| Crystal | Case | Theory | Remark | Result |
|---|---|---|---|---|
| the reaction SiHCl3* → SiCl3* + H* on Si-terminated TaSi2(10-12) precovered with 3.9 N(CH3)2 per nm² | 1.53 nm² cell | RPBE//rev-vdW-DF2 | the barrier may be too low, as DFT didn't follow the whole path; the reactant is unbound in this method, so this means little | activation barrier from the adsorbed reactant 1.91 eV |
| decomposition of surface-bound Mo(CH2CHCHCH2)3 to surface-bound Mo(CH2CHCHCH2)2(CH2CHCHCH) and H on Mo(110) with 1.7 coadsorbed CH2CHCHCH2 per nm² | 1.75 nm² surface supercell | RPBE//rev-vdW-DF2 | - | activation barrier from the adsorbed reactant 0.21 eV |
| reaction SiH3CH3* → CH3* + SiH3* on Ni-terminated δ-Ni2Si(100) (axes b < a < c) precovered with 2.9 PF3 per nm² | 1.05 nm² surface supercell | r²SCAN+rVV10//rev-vdW-DF2 | the same calculation in rev-vdW-DF2 missed its lab check on clean surfaces' barriers; it may split as it lands; the barrier may be too high, as the path starts above the reactants' lowest state; the layer rearranges into a higher form than its reference, and a lower one may exist | activation barrier from the adsorbed reactant 1.30 eV |
| the reaction Ru(tmm)(CO)3* → Ru(CO)3* + tmm* on Ru(10-15) precovered with 2.4 tmm per nm² | 1.69 nm² cell, tmm: trimethylenemethane | rev-vdW-DF2 | this method missed its lab check on clean surfaces' barriers; a ligand is bound by another atom than usual; the barrier may be far too high, as the path may not begin at the reactant's lowest pose | activation barrier from the adsorbed reactant 0.64 eV |
| reaction Ir(hfac)(CO)2* → Ir(CF3C(O)CC(CF3)O)(CO)2* + H* on Ir(211) precovered with 5.5 H per nm² | 1.82 nm² cell, hfac: hexafluoroacetylacetonate | rev-vdW-DF2 | this method missed its lab check on clean surfaces' barriers | activation barrier from the adsorbed reactant 1.32 eV; energy of the transition state relative to the gas-phase reactant -1.58 eV; energy of the transition state less that on the clean surface, both relative to the gas 1.05 eV |
| the reaction N2H4* → 2 NH2* on Rh(111) precovered with 2.5 Me-amd per nm² | 1.57 nm² cell, Me-amd: N,N'-dimethylacetamidinate | r²SCAN+rVV10//rev-vdW-DF2 | the same calculation in rev-vdW-DF2 missed its lab check on clean surfaces' barriers; the slab's lower magnetic state isn't used | activation barrier from the adsorbed reactant 0.59 eV; reverse activation barrier from the separately adsorbed products 2.03 eV |
| reaction Hf(cyclo[C(CH2)CHCHCHCH])(CH3O)(MeCp)(CH3)* → Hf(CH3O)(MeCp)(CH3)* + cyclo[C(CH2)CHCHCHCH]* on Hf/N-terminated HfN(100) | - | optB88-vdW//rev-vdW-DF2 | the same calculation in rev-vdW-DF2 missed its lab check; an adsorbate's ring lies on the surface, and has nearly left its metal; the saddle has no imaginary mode on a rigid slab | activation barrier from the adsorbed reactant 0.39 eV |
| dissociation of adsorbed AlClF2 into AlF2* and Cl* on Al-terminated NiAl(100) | - | RPBE//rev-vdW-DF2 | - | activation barrier from the adsorbed reactant 0.28 eV; energy of the transition state relative to the gas-phase reactant -1.76 eV |
| reaction Ti(N(CH3)2)2Cl* → Ti(N(CH3)2)Cl* + N(CH3)2* on Si/Ti-terminated Ti5Si3(0001) | - | RPBE//rev-vdW-DF2 | the program warned about an electronic state | activation barrier from the adsorbed reactant 0.49 eV |
| C2H6* → C2H5* + H* on the Al-terminated D0₂₃ ZrAl3(110) surface | - | RPBE//rev-vdW-DF2 | - | activation barrier from the adsorbed reactant 1.53 eV; energy of the transition state relative to the gas-phase reactant 1.61 eV |
| the reaction SiF2I2* → SiFI2* + F* on Ni/Si-terminated NiSi(010) (axes b < a < c) | - | optB88-vdW//rev-vdW-DF2 | the same calculation in rev-vdW-DF2 missed its lab check; the path may rise further; only an estimate, as no saddle converged | activation barrier from the adsorbed reactant 0.19 eV; energy of the transition state relative to the gas-phase reactant -0.48 eV |
| *Al(CH2CHCH2)I → *AlI + *CH2CHCH2 on the Al-terminated (10-11) facet of Ni2Al3 | - | r²SCAN+rVV10//rev-vdW-DF2 | the same calculation in rev-vdW-DF2 missed its lab check | activation barrier from the adsorbed reactant 0.84 eV |
| reaction cyclo[CCCH2CCHCHCHCH]* → CH2CCHCHCHCHCC* on Al/Cu-terminated θ-CuAl2(101) | - | rev-vdW-DF2 | this method missed its lab check | activation barrier from the adsorbed reactant 1.15 eV |
| reaction SiH3N(CH3)2* → N(CH3)2* + SiH3* on Si-terminated IrSi(011) (axes b < a < c) precovered with 7.6 Cl per nm² | 1.57 nm² surface supercell | rev-vdW-DF2 | this method missed its lab check on clean surfaces' barriers; it may split as it lands; the layer rearranges into a higher form than its reference, and a lower one may exist | activation barrier from the adsorbed reactant 1.92 eV |
| reaction Sc(acac)3* → Sc(CH3C(O)CHC(CH2)O)(acac)2* + H* on Al/Sc-terminated Al3Sc(111) precovered with 15.3 Al per nm² | 2.03 nm² cell, acac: acetylacetonate | rev-vdW-DF2 | this method missed its lab check on clean surfaces' barriers; the surface itself rearranges; an adsorbed state may be short-lived; the layer rearranges into a higher form than its reference, and a lower one may exist | activation barrier from the adsorbed reactant 1.02 eV |
| reaction SiH3N(CH3)2* → SiH2N(CH3)2* + H* on Ru/Si-terminated CsCl-type RuSi(110) with 2.1 trimethylenemethane (tmm) per nm² preadsorbed | 0.97 nm² cell, tmm: trimethylenemethane | RPBE//rev-vdW-DF2 | an adsorbed state may be short-lived; it may split as it lands | activation barrier from the adsorbed reactant 0.38 eV |
| CF4(a) → CF3(a) + F(a) on the Pt(111) facet | - | r²SCAN+rVV10//rev-vdW-DF2 | the same calculation in rev-vdW-DF2 missed its lab check; may include the slab's own magnetism; the program warned about an electronic state | activation barrier from the adsorbed reactant 2.42 eV; energy of the transition state relative to the gas-phase reactant 2.16 eV |
| SiBr3N(CH3)2* → SiBr2N(CH3)2* + Br* on the Mo/Si-terminated (110) surface of tetragonal MoSi2 | - | rev-vdW-DF2 | this method missed its lab check; an adsorbate has partly split; further bonds break past the saddle | activation barrier from the adsorbed reactant 0.15 eV |
| dissociation of adsorbed SiH3CH3 into adsorbed SiH2CH3 and H on the I-covered, Si-terminated Mo3Si(110) surface (5.9 I nm⁻²) | 1.35 nm² surface supercell | optB88-vdW//rev-vdW-DF2 | the same calculation in rev-vdW-DF2 missed its lab check on clean surfaces' barriers; the layer rearranges into a higher form than its reference, and a lower one may exist; getting through the layer probably has a higher barrier | activation barrier from the adsorbed reactant 0.68 eV; reverse activation barrier from the separately adsorbed products 0.18 eV; energy of the transition state relative to the gas-phase reactant 0.38 eV |
| reaction CoCp(CO)2* → Co(CO)2* + (Cp)* on Si-terminated CoSi2(111) precovered with 8.1 Cl per nm² | 1.49 nm² surface supercell | r²SCAN+rVV10//rev-vdW-DF2 | the same calculation in rev-vdW-DF2 missed its lab check on clean surfaces' barriers; the surface itself rearranges; a lower path may have been missed; only an estimate, as no saddle converged; DFT didn't follow the whole path | activation barrier from the adsorbed reactant 2.12 eV; energy of the transition state relative to the gas-phase reactant 1.58 eV |
| TiSi2(111) surface reaction SiH2I2* → SiHI2* + H* (C54 structure, Si-terminated slab, 5.9 at./nm² of preadsorbed I) | 1.36 nm² surface supercell | optB88-vdW//rev-vdW-DF2 | the same calculation in rev-vdW-DF2 missed its lab check on clean surfaces' barriers; the layer has a lower arrangement that the search missed; the surface itself rearranges; only an estimate, as no saddle converged | activation barrier from the adsorbed reactant 1.43 eV; energy of the transition state relative to the gas-phase reactant 0.77 eV |
| conversion of surface-bound SiI2N(C(CH3)(NCH(CH3)2))(CH(CH3)2) to surface-bound SiIN(C(CH3)(NCH(CH3)2))(CH(CH3)2) plus one iodine adatom on the cobalt/silicon-terminated (100) face of CoSi | - | optB88-vdW//rev-vdW-DF2 | the same calculation in rev-vdW-DF2 missed its lab check; close to its periodic image, so may depend on the cell's size | activation barrier from the adsorbed reactant 0.13 eV |
| W(CH3)Br4* dissociation into WBr4* and CH3* on W(110) | - | optB88-vdW//rev-vdW-DF2 | the same calculation in rev-vdW-DF2 missed its lab check; the saddle has no imaginary mode on a rigid slab; further bonds break past the saddle | activation barrier from the adsorbed reactant 0.03 eV |
| F loss from WOF4* to give WOF3* and F* on the Si-terminated (112) facet of tetragonal-phase WSi2 already carrying 18.5 W adatoms per nm² | 1.24 nm² surface supercell | r²SCAN+rVV10//rev-vdW-DF2 | the same calculation in rev-vdW-DF2 missed its lab check on clean surfaces' barriers; an adsorbed state may be short-lived; it may split as it lands; the layer is metastable; only an estimate, as no saddle converged | activation barrier from the adsorbed reactant 0.01 eV |
| surface step IrCl(CO)3(ads) → IrCl(CO)2(ads) + CO(ads) on Al/Ir-terminated IrAl(110) with a preadsorbed H coverage of 7.8 nm⁻² | 1.02 nm² surface supercell | optB88-vdW//rev-vdW-DF2 | the same calculation in rev-vdW-DF2 missed its lab check on clean surfaces' barriers; a bond is so stretched that an adsorbate may be little more than its pieces; an adsorbed state may be short-lived; the layer rearranges into a higher form than its reference, and a lower one may exist; further bonds break past the saddle | activation barrier from the adsorbed reactant 0.41 eV |
| reaction SiH3Cl* → SiH2Cl* + H* on Si-terminated PtSi(011) (axes b < a < c) precovered with 3.8 CH2CHCH2 per nm² | 1.58 nm² surface supercell | RPBE//rev-vdW-DF2 | the reactant is unbound in this method, so this means little | activation barrier from the adsorbed reactant 0.78 eV |
| CH3CH(CH2)CH3 ligand loss, Al(CH3CH(CH2)CH3)F2* → AlF2* + CH3CH(CH2)CH3*, on the Al/Ru-terminated (110) face of RuAl | - | r²SCAN+rVV10//rev-vdW-DF2 | the same calculation in rev-vdW-DF2 missed its lab check; the slab's lower magnetic state isn't used | activation barrier from the adsorbed reactant 0.10 eV; energy of the transition state relative to the gas-phase reactant -2.11 eV |